Simulation summary

otherwise clean Si(001)-(2×1) with all first-layer atoms being Ge, reaction H* + H* → H2(g) (recombinative desorption) at the two atoms of one dimer (Ge-H and Ge-H), periodic surface cell, 2.36 nm²
functional: RPBE//r2SCAN+rVV10
remark: r2SCAN+rVV10 missed its lab check on barriers; a higher saddle may lie on the way; other bonds change too; the surface rearranged as it relaxed
activation barrier: 1.81 eV
reverse barrier (from the adsorbed products): 1.01 eV

Si(100)-2×1:H, with a single H on every dimer atom, reaction Si-H* + GeH4 → Si-GeH3* + H2, simulation cell cross-section 1.18 nm²
functional: optB88-vdW//r2SCAN+rVV10
remark: r2SCAN+rVV10 missed its lab check on barriers; a lower path may exist
activation barrier (from the adsorbed state): 2.21 eV
transition-state energy (relative to the separated reactants): 1.94 eV

Co(0001) with 4.8 F per nm² on its terrace, etch step *CoF + *F → CoF2(g) (the Co is an adatom, and takes F from the terrace), 0.84 nm² cell
functional: r2SCAN+rVV10
remark: not checked against measurements
activation barrier (from the start of the path): 0.48 eV
reverse barrier (from the adsorbed products): 0.30 eV

TiN (100), bare, reaction Ru(tmm)(CO)3 → Ru(tmm)(CO)2* + CO* (Ru(tmm)(CO)3 = tricarbonyl(trimethylenemethane)ruthenium) at a full inhibitor layer of 3-hexyne (bound by hexyne → C6H9* + ½ H2; 2.8 per nm²), simulation cell cross-section 1.78 nm²
functional: optB88-vdW//r2SCAN+rVV10
remark: not checked against measurements; from a constrained structure, not a true saddle; its electronic state is in doubt
activation barrier (from the adsorbed state): 1.75 eV

a-HfO2 slab with 6.7 surface OH per nm², reaction C4H10N* + H* → BuNH2 at a full inhibitor layer of butylamine (bound by BuNH2 + OH* → C4H10N* + H2O; 4.2 per nm²), simulation cell cross-section 1.19 nm²
functional: ωB97M-V//r2SCAN+rVV10
remark: r2SCAN+rVV10 missed its lab check on layers' densities and losses; one patch of a glass that a learned potential made
activation barrier: 0.82 eV
reaction energy (to the adsorbed products): 0.17 eV
reaction energy (to the separated products): 1.19 eV
desorption energy of the gaseous product: 1.02 eV

bare ruthenium(0001), reaction CH3O3S* → CH3O2S* + O* at a full inhibitor layer of methanesulfonic acid (bound by MeSO3H → CH3SO3* + ½ H2; 5.7 per nm²), simulation cell cross-section 1.57 nm²
functional: r2SCAN+rVV10
remark: this method missed its lab check on layers' densities and losses
activation barrier: 1.93 eV

amorphous SiO2 with an areal OH density of 4.1 groups/nm², reaction OH* + MeSO3H → O3SMe* + H2O (surface group's replacement), periodic surface cell, 1.45 nm²
functional: rev-vdW-DF2//r2SCAN+rVV10
remark: not checked against measurements; one patch of a glass that a learned potential made
activation barrier (from the adsorbed state): 0.91 eV
transition-state energy (relative to the separated reactants): -0.16 eV
reverse barrier (from the adsorbed products): 0.73 eV

Si-H/NH-terminated β-Si3N4(0001) (6.0 and 6.0 nm⁻², respectively), reaction Si-H* + BuSH → Si-SBu* + H2 (BuSH = butanethiol), simulation cell cross-section 1.50 nm²
functional: rev-vdW-DF2//r2SCAN+rVV10
remark: r2SCAN+rVV10 missed its lab check on barriers
activation barrier (from the adsorbed state): 1.99 eV
transition-state energy (relative to the separated reactants): 1.47 eV

bare tetragonal SrTiO3(001), SrO-ended, etch step CH2F2(g) → CH2F (on 1 O and 1 Sr) + F (on 2 Sr) (CH2F2 breaking its C-F bond), 1.21 nm² cell
functional: rev-vdW-DF2//r2SCAN+rVV10
remark: not checked against measurements
activation barrier (from the adsorbed state): 1.74 eV
transition-state energy (relative to the separated reactants): 1.27 eV
reverse barrier: 3.54 eV

bare Pd(111), etch step Cl2(g) → 2 Cl (each on 3 Pd) (Cl2 breaking its Cl-Cl bond), 1.05 nm² cell
functional: r2SCAN+rVV10
remark: not checked against measurements; no saddle was found; r2SCAN+rVV10's magnetism here may be an artefact
activation barrier (from the start of the path): 0.00 eV

hydrogen-terminated Si(001)-2×1 surface, reaction H* + H* → H2(g) (recombinative desorption) at the two atoms of one dimer (Si-H and C-H), periodic surface cell, 2.36 nm²
functional: rev-vdW-DF2//r2SCAN+rVV10
remark: r2SCAN+rVV10 missed its lab check on barriers
activation barrier: 2.91 eV
reverse barrier (from the adsorbed products): 0.86 eV

a-Al2O3 slab with 7.2 surface OH per nm², reaction InCp → In* + C5H5* (InCp = (cyclopentadienyl)indium), simulation cell cross-section 1.11 nm²
functional: ωB97M-V//r2SCAN+rVV10
remark: r2SCAN+rVV10 missed its lab check on barriers; a higher saddle may lie on the way; one patch of a glass that a learned potential made; other bonds change too; the adsorbed molecule has a nearly broken bond; the slab has a lower form
activation barrier (from the adsorbed state): 0.93 eV

clean Si(001)-2×1, with one Ga atom in the nearest like top site that isn't bonded to the site, reaction SiH4(g) → SiH3* + H* (dissociative adsorption) at the two atoms of one dimer (bare Si and bare Si), 2.36 nm² cell
functional: HSE06-D3(BJ)//r2SCAN+rVV10
remark: r2SCAN+rVV10 missed its lab check on barriers
activation barrier (from the adsorbed state): 0.38 eV
transition-state energy (relative to the separated reactants): -0.19 eV
reverse barrier: 2.17 eV
overall barrier (largest rise from any state to a later one): 0.38 eV

amorphous TiO2 with 4.1 OH per nm², reaction MoO2Cl2 → MoO2Cl* + Cl*, 1.46 nm² cell
functional: ωB97M-V//r2SCAN+rVV10
remark: r2SCAN+rVV10 missed its lab check on barriers; one patch of a glass that a learned potential made
activation barrier (from the adsorbed state): 0.40 eV
transition-state energy (relative to the separated reactants): -0.92 eV

hydrogen-passivated germanium (110) surface, reaction SnCl4(g) + H* → SnCl3* + HCl(g) (exchange with a surface group; the two bonds swap partners) at a surface Ge atom, periodic surface cell, 1.36 nm²
functional: rev-vdW-DF2//r2SCAN+rVV10
remark: not checked against measurements
activation barrier (from the adsorbed state): 1.36 eV
transition-state energy (relative to the separated reactants): 1.04 eV
reverse barrier (from the adsorbed products): 1.70 eV
overall barrier (largest rise from any state to a later one, desorption included): 1.36 eV

bare tungsten(110), reaction PhPO3H2 → C6H6O3P* + H* (by C-H scission; PhPO3H2 = phenylphosphonic acid), simulation cell cross-section 1.13 nm²
functional: rev-vdW-DF2//r2SCAN+rVV10
remark: r2SCAN+rVV10 missed its lab check on barriers
activation barrier (from the adsorbed state): 0.91 eV
transition-state energy (relative to the separated reactants): -2.95 eV